DFT results

compound & space group & method & electronic permittivity in HSE06 \\
\hline
Na$_3$TlF$_6$ & R3, No. 146 & HSE06, on the structure from r²SCAN & 2.01 \\